tetragonal Al4GaAs5 [I-4, tetragonal] | PBEsol (remark: without LO-TO splitting) | ω_max(Γ) 353 cm-1
orthorhombic Be4Te3Se [Amm2, orthorhombic], +1% (010) biaxial strain | AM05 (remark: without LO-TO splitting) | ω_max(Γ) 520 cm-1
monoclinic Bi3Al2Ga3Sb2 [C2, monoclinic], +1.6% (001) biaxial strain | PBEsol (remark: without LO-TO splitting) | ω_max(Γ) 285 cm-1
tetragonal ZnAu2SiTe4 [I-4, tetragonal] | r²SCAN (remark: without LO-TO splitting) | ω_max(Γ) 325 cm-1